First-principles data

formula & space group & functional & reflectance (450 nm) [%] & reflectance (550 nm) [%] & reflectance (633 nm) [%] & reflectance (650 nm) [%] \\
\hline
Cu2SF & Imma & DFT (r2SCAN) & 12 & 32 & 43 & 45 \\
La4Sn2C & I4/mmm, #139 & DFT (r2SCAN) & 40 & 42 & 42 & 42 \\